Computed values

Mg7HgSe6Te2 in Amm2
functional: PBEsol
volume: 28 Å³ per atom